Zr2FeIn(110) [P4/mmm, tetragonal], 6.7 Å film by r2SCAN meta-GGA (remark: doubtful) → work function φ 4.10 eV
Nb2Cu [P4/nmm], (001) surface, 9.0 Å film by vdW-DF-cx → work function φ 3.05 eV
Y6PtZn5 [Cmmm], (010) surface, 14.9 Å film by DFT (PBEsol) → work function φ 3.57 eV
Pd8AgZn2, (010)-oriented film, about 10 Å thick (on the ordered crystal's own axes), with Ni for the outermost Pd by HSE06 hybrid DFT (remark: doubtful: the cells may differ in a second way, such as a distortion that only some of them made, so their differences needn't come from the stated change) → work function φ 4.54 eV
NbNi4Al5(101) [P4/mmm, tetragonal], 8.4 Å film by optB86b-vdW → work function φ 4.54 eV
CoCu2Al8 [C2/m], (001) surface, 5.0 Å film by DFT (PBEsol) → work function φ 4.15 eV
CaAl4 [I4/mmm], (100) surface, 4.3 Å film by HSE06 hybrid DFT → work function φ 3.93 eV
C14 TaV2(10-10), 13.1 Å film by DFT (PBEsol) → work function φ 4.23 eV
SrPd2Si2(100) [I4/mmm, tetragonal], 10.7 Å film by BLYP → work function φ 3.43 eV
CaHgSn(10-10) [P63mc, hexagonal], 16.6 Å film by HSE12s (remark: doubtful) → work function φ 4.15 eV
Ti2CoIn(100) [C2/m, monoclinic], 12.3 Å film by BEEF-vdW → work function φ 3.17 eV
YRh2Ga2(100) [P4/nmm, tetragonal], 4.2 Å film by r2SCAN meta-GGA → work function φ 4.14 eV
Nb4Ru5Co(100) [C2/m, monoclinic], 13.3 Å film by r2SCAN meta-GGA → work function φ 3.68 eV
Th2Ge, (101)-oriented film, about 12 Å thick by r2SCAN meta-GGA → work function φ 3.01 eV
Pt3Sn2(110) [Pnma, orthorhombic], 8.9 Å film by HISS → work function φ 4.79 eV
Cu5Zn2Al, (100)-oriented film, about 7 Å thick ({110} on the underlying tetragonal axes), with Ga for the outermost Al by HSE06 hybrid DFT → work function φ 4.29 eV
PdAu2Zn6(100) [C2/m, monoclinic], 16.7 Å film by DFT (PBEsol) → work function φ 4.36 eV
MgMnSi(100) [P4/nmm, tetragonal], 9.5 Å film by HSE06 hybrid DFT (remark: doubtful) → work function φ 4.03 eV
Sc5PS4 [Immm], (010) surface, 10.3 Å film by HISS → work function φ 2.53 eV
Ba2CaCu2ZnO6(101) [P4/mmm, tetragonal], 11.0 Å film by HSE06 hybrid DFT (remark: doubtful) → work function φ 3.33 eV
V3W3Mo(010) [P-1, triclinic], 12.6 Å film by r2SCAN meta-GGA → work function φ 4.06 eV
HfNbNiSi2(010) [C2/m, monoclinic], 5.7 Å film by HSE06 hybrid DFT → work function φ 4.29 eV
Ti3MoC3(001) [Cmcm, orthorhombic], 4.3 Å film by r2SCAN+SOC → work function φ 3.84 eV
Y7Pd2S2(010) [Imm2, orthorhombic], 22.3 Å film by r2SCAN+SOC → work function φ 3.63 eV